Calculated properties

Q: What does vdW-DF-cx give for LiSbTeO6 (P312) (element: Li)?
A: The binding energy of the loosest Li atom is 6.05 eV, the voltage for the loosest Li atom is 6.05 V, the volume that the loosest Li atom takes up is -5.5 Å³ and the change of the cell's net moment with one Li atom removed is 1 μB.